According to r2SCAN, Li3VS3Te (space group R3m) (remark: without LO-TO splitting) has a maximum zone-center phonon frequency (no LO-TO splitting) of 517 cm-1.
According to PBEsol, AgSn2InTe4 (space group P2/m) (-1.5% biaxial strain in the (100) plane) has a volume per atom of 27.8 Å³/atom.
According to SevenNet-0 (machine-learned potential), CaB2O3F2 (space group P31m, no. 157) has a formation energy of -2.93 eV per atom.
At the SCAN0 level, CdHfF6 (space group P3, no. 143) shows a calculated bandgap of 6.96 eV.
According to GLLB-SC, N2O (space group Pnma, no. 62) (at 6 GPa) (remark: doubtful) has a direction-averaged hole mass m_h (harmonic mean) of 3.015 m_e.
At the PBEsol level, CaPb2Zr3O9 (space group Cmmm, no. 65) (at 4.5 GPa) shows a direction-averaged hole mass m_h (harmonic mean) of 1.643 m_e.
According to rMS-RPBEl, Hf2Co (space group I4/mcm, no. 140) has a formation energy of -0.30 eV per atom.
At the LDA level, Mn4SiC2As (space group P-6m2, no. 187) (remark: not the ground state; doubtful) shows a S-wave velocity of the polycrystalline material of 3.186 km/s and a θ_D from elastic constants of 493.0 K.
According to r2SCAN+D3(BJ), A7 P (space group R-3m) (-0.5% uniaxial strain along [1-100]) has a DOS within ~0.2 eV of E_F of 0.154 states/eV per atom, a mean Fermi velocity ⟨v_F⟩ of 6.581 10⁵ m/s, an E_strain of 0.211 meV/atom and an applied uniaxial stress (σ > 0 for tension) of -0.783 GPa.
At the HSE06+D3 level, BSe (space group R-3m, no. 166) (at 1 GPa) shows a volume per atom of 15.8 Å³/atom.
According to PBEsol, Ba2BiO3F (space group P4/nmm, no. 129) has an electron band mass of 0.68 m_e.
At the PBEsol level, CsK2Cl3 (space group P-3m1) shows a volume per atom of 33.6 Å³/atom.
According to r2SCAN+rVV10, SnMoSe4 (space group Cm) (at 8 GPa) has a DOS within ~0.2 eV of E_F of 0.330 states/eV per atom.
At the r2SCAN level, Ag2AuAl (space group P4/mmm, no. 123) shows a θ_D from elastic constants of 220.3 K.
At the PBEsol level, KSbF6 (space group Fm-3m, no. 225) (+1.5% uniaxial strain along [001]) shows a volume per atom of 23.5 Å³/atom.
At the r2SCANh+SOC level, ordered In0.2Al0.8P0.4As0.6 (space group I-4m2, no. 119) shows a calculated bandgap of 2.01 eV.